## the reaction CHCHCHC* → CHCHC* + CH* on Si-terminated ZrSi2(021) (axes c < a < b)
optB88-vdW//rev-vdW-DF2 results
remark: not checked against measurements
ΔE$_r$ (each adsorbed species calculated separately): -0.67 eV

## bond scission in SiICH3* yielding SiCH3* + I* on hexagonal MoSi2(10-11) terminated by Si atoms
harmonic transition-state theory on optB88-vdW//rev-vdW-DF2 results
remark: the same calculation in rev-vdW-DF2 missed its lab check on barriers; the surface itself rearranges
base-10 logarithm of the per-site reverse rate constant in s⁻¹ at 300 °C and unit coverages: 5.4

## clean Ru(0001), reaction Ru(EtCp)2 → C14H17Ru* + H* (by C-H scission; Ru(EtCp)2 = bis(ethylcyclopentadienyl)ruthenium) at a full inhibitor layer of methanesulfonic acid (bound by MeSO3H → CH3SO3* + ½ H2; 5.7 per nm²), less one molecule per cell,, at a gas pressure of 10 Pa, in a 1.57 nm² simulation cell
transition-state theory on rev-vdW-DF2//r²SCAN+rVV10 results
remark: not checked against measurements; assumes that the H is carried off; with estimated vibrations
lg(r$_{net}$ / s⁻¹) per site, competing pathways excluded, T = 150 °C: -9.8
lg(r$_{net}$ / s⁻¹) per site, competing pathways excluded, T = 250 °C: -8.2
lg(r$_{net}$ / s⁻¹) per site, competing pathways excluded, T = 350 °C: -7.1

## B_W defect 5.1 Å beneath the Si-terminated surface of tetragonal WSi$_2$(112), B does not stay on-site when relaxed
rev-vdW-DF2 results
signed vertical distance of B above the clean slab's top atoms: -5.32 Å
off-center displacement of B: 1.28 Å
shortest B–Si distance: 2.00 Å
shortest B–W distance: 2.25 Å
partial charge on B from Bader analysis: -1.32 e
maximum host-atom displacement: 0.26 Å

## otherwise H-terminated Si(110), band of the rock of GeH3 bonded to Si (mixed with the motion of the slab's own bonds; 2 modes per cell) at the reacting site before the step GeH3* → GeH* + H2(g) (at two bonded surface atoms (Si-GeH3 and Si-H)), in-plane cell area of 1.3 nm²
PBEsol results
intensity-weighted mean harmonic frequency: 456 1/cm

## B-tantalum(V) oxide, Mo substituting for Ta
DD-RSH-CAM results
remark: not converged with the cell's size; less sure for a partly filled d or f shell; a charge may not be stable
(2-/3-) thermodynamic transition level above the valence band edge: 5.37 eV
(2-/3-) thermodynamic transition level below the conduction band edge: 0.28 eV

## thiophene adsorbed on β-Si3N4(0001) with 6.0 NH2 and 6.0 NH per nm², intact molecule, surface coverage 0.67 nm^-2
r²SCAN+rVV10 results
shortest adsorbate-surface S(ads)···H(surf) contact (non-bonded): 2.93 Å

## non-crystalline InGaZnO$_4$ formed by cooling at 270 kelvin per picosecond, O atom (neighbours Ga at 1.91 Å (which has 4 O), Ga at 1.94 Å (5 O), In at 2.17 Å (4 O); 3.69 Å from the defect) at interstitial H (charge -1; as H on metal; nearest metals In at 1.8 Å, Zn at 2.1 Å, In at 2.8 Å, Ga at 3.1 Å and Zn at 3.3 Å)
HSE06 on r²SCAN geometries results
remark: such values missed their lab check; a learned potential made the glass; usually not the lowest form at this charge; includes a lasting rearrangement of the glass
¹⁷O quadrupolar coupling constant C_Q: 5.71 MHz
asymmetry parameter η of the electric field gradient tensor: 0.51

## gaseous In(OEt)3, name: triethoxoindium
ωB97M-V//ωB97X-D3(BJ) results
remark: not checked against measurements
IE_v: 9.63 eV
adiabatic ionization energy: 8.63 eV
electron affinity E(optimized neutral) − E(optimized anion): 1.49 eV
E(neutral) − E(anion) at the anion's equilibrium geometry: 2.77 eV

## gas-phase protolysis MoCp(CO)2(NO) + HI → MoI(CO)2(NO) + CpH
transition-state theory with Eckart tunneling on r²SCAN-D4//ωB97X-D3(BJ) results
remark: the same calculation in ωB97M-V missed its lab check on rates
log10 of the bimolecular rate constant in cm³/(molecule·s) at 100 °C (high-pressure limit): -25.2
log10 of the bimolecular rate constant in cm³/(molecule·s) at 200 °C (high-pressure limit): -22.9
log10 of the bimolecular rate constant in cm³/(molecule·s) at 300 °C (high-pressure limit): -21.3
log10 of the bimolecular rate constant in cm³/(molecule·s) at 400 °C (high-pressure limit): -20.2

## B33 HfNi, DFT-r2SCAN optimised structure, a$_0$ < c$_0$ < b$_0$
r²SCAN results
ρ₀λ product along a (constant mean free path approximation): 11.7 ×10⁻¹⁶ Ω m²
ρλ along the b axis at constant λ: 14.7 ×10⁻¹⁶ Ω m²
c-axis ρ₀λ figure of merit in the constant-mean-free-path approximation: 17.6 ×10⁻¹⁶ Ω m²
product of bulk resistivity and electron mean free path ρ$_{0λ}$ (constant λ, conductivity averaged over directions): 14.2 ×10⁻¹⁶ Ω m²

## clean Ag(111), ordered monolayer of the thiol C18H38S (R-SH → RS* + ½ H2, R = octadecyl), molecules packed at 4.63 per nm², 1 to a cell
rev-vdW-DF2 results
remark: not checked against measurements; without the metal adatoms that real thiolates bind
monolayer formation energy per molecule from the uncoated substrate and the vapor (negative values favorable): -2.16 eV
reaction energy per unit area relative to the uncoated surface and gas-phase molecules (negative = favorable): -10.0 eV/nm²

## Cl on O's site in a stack of amorphous HfO2 between W(110) electrodes with 6.2 more O per nm², 1.6 Å from the electrode's outer plane at interface 1, at a site bonded to 1 Hf + 2 W, 8.8×10¹³ per cm²
LAK results
remark: one site in one model
Bader charge transfer from defect to electrode, in electrons gained by the electrode: 0.59
Bader partial charge of Cl: -0.75 e

## gas-phase reaction AsH2Ph → AsH + C6H6
CCSD(T)//PBE0-D3(BJ) results
remark: not checked against measurements; the products need a change of spin
enthalpy of activation at 298 K (one step): 189.4 kJ/mol

## (0001)-oriented α-quartz (SiO$_2$) with 9.7 × 10¹⁴ geminal surface hydroxyls per cm², etch step (*O)2SiCl2 + Cl2(g) → (*O)SiCl3 + *OCl (Cl2 breaking the Si-O back bond), simulation cell of 1.44 nm²
HSE06-D3(BJ)//r²SCAN+rVV10 with a CCSD(T) cluster correction results
remark: r2SCAN+rVV10 missed its lab check on barriers; a lower path may exist
E$_{act}$ (adsorbed reactants → TS): 3.26 eV
E(TS) − E(separated reactants): 3.02 eV
energy barrier for the reverse reaction: 0.55 eV
overall activation energy (maximum energy increase from any state to any subsequent state): 3.26 eV

## diamond-cubic germanium (space group Fd$\bar{3}$m, #227), O interstitial, at the measured lattice, charge 0, C1 but nearly C2 symmetry, local vibrational mode: the 2nd highest of 2
HSE06 results
harmonic frequency calculated in the 64-atom host supercell with one k-point: 427 1/cm

## a-ZrO$_2$, one H2 molecule, saddle-point configuration at one amorphous cell's Zr4O4 ring bottleneck, nearest atom 0.64 Å from the center in the gas-free matrix, minimum penetrant–matrix distance H–O 1.90 Å
r²SCAN+rVV10 results
remark: a learned potential made the glass; bonds of the glass change; for the intact gas, which may also react with the glass
net charge of the molecule from Bader analysis: -0.04 e
bond length r of the molecule: 0.766 Å
largest shift in position of a host atom: 1.69 Å
strain energy E$_{strain}$ of the host glass: 1.29 eV

## the gas-phase dissociation AgCl(CNMe) → AgCl + CNMe, CNMe: methyl isocyanide
ωB97M-V//ωB97X-D3(BJ) results
remark: not checked against measurements
bond dissociation energy D_0: 1.53 eV

## NiCp(NO) adsorbed on Si-terminated NiSi2(111)
detailed balance with unit sticking on optB88-vdW//rev-vdW-DF2 results
remark: the same calculation in rev-vdW-DF2 missed its lab check on binding energies
log10 of the desorption rate constant in s⁻¹ at 200 °C: -0.5
log10 of the desorption rate constant in s⁻¹ at 300 °C: 2.6
log10 of the desorption rate constant in s⁻¹ at 400 °C: 4.7

## AlH$_2$Cl → AlHCl + H (gas phase)
PBE0-D3(BJ)//ωB97X-D3(BJ) results
remark: not checked against measurements
bond dissociation energy D_0: 3.34 eV

## amorphous InZnO_x (In/Zn = 1/3), O atom (neighbours Zn at 1.90 Å (which has 3 O), Zn at 2.08 Å (4 O), Zn at 2.14 Å (4 O), In at 2.21 Å (5 O); 2.59 Å from the defect) at an O vacancy holding two H (charge +1; as two H on metals; the missing O was bonded to 2 In and 2 Zn; nearest metals Zn at 1.8 Å, Zn at 2.4 Å, In at 2.5 Å, In at 2.6 Å and Zn at 2.7 Å)
r²SCAN results
remark: a learned potential made the glass; the structure isn't a minimum in HSE06; this form is never the stable one in HSE06
s-orbital spin population in the atom's PAW sphere: 0.001 electrons
p spin population ρ$_p$ inside the atom's PAW sphere: 0.069 electrons

## a-Al$_2$O$_3$ slab with 7.2 surface OH per nm², H2 adsorbed on a full inhibitor layer of benzenethiol (bound by PhSH + OH* → C6H5S* + H2O; 2.7 per nm²), at a gas pressure of 10 Pa, in a 1.11 nm² simulation cell
transition-state theory on HSE06-D3(BJ)//r²SCAN+rVV10 results
remark: r2SCAN+rVV10 missed its lab check on layers' densities and losses; includes a surface proton's move; one patch of a glass that a learned potential made; the reference surface relaxed to a lower form; the slab has a lower form
log10 of the equilibrium site occupancy (fraction of sites) by the intact molecule at 250 °C, neglecting reactions: -9.1

## H in-diffusion at Al/Sc-terminated Al$_3$Sc(111), the most weakly bound atom of an adsorbed layer of 10.3 H atoms/nm² (9 per cell), with the others left on the surface, from its most stable site on the surface to that up to 2.15 Å deep, no tunneling
r²SCAN+rVV10 + harmonic transition-state theory on rescaled rev-vdW-DF2 geometries and vibrations results
remark: not checked against measurements; the saddle leads to a state with another adatom moved
log₁₀[k(200 °C)/s⁻¹]: 5.0
log₁₀[k(300 °C)/s⁻¹]: 6.4
log₁₀[k(400 °C)/s⁻¹]: 7.4

## 4-formula-unit SrTiO$_3$ perovskite supercell with 3 Ba substituted for Sr, lowest arrangement found, (001) film at +2% biaxial strain, space group Pmm2, pseudocubic axes a ≤ b
PBEsol on r²SCAN+rVV10 geometries results
remark: not checked against measurements; for one orientation of the dopants
average Born effective charge of Ti along the a axis: 5.66 e
bb component of the Born effective charge tensor averaged over Ti sites: 5.66 e
mean Born effective charge Z*$_{cc}$ of Ti: 6.88 e
average Born effective charge of O along the a axis: -2.81 e
bb component of the Born effective charge tensor averaged over O sites: -2.81 e
mean Born effective charge Z*$_{cc}$ of O: -3.19 e